Simulation summary

crystal; symmetry; theory; maximum directional lattice thermal conductivity at room temperature from the Boltzmann transport equation with r2SCAN [W/(m·K)]
monoclinic Ge₃AsP₂; #12; r²SCAN+rVV10; 38.88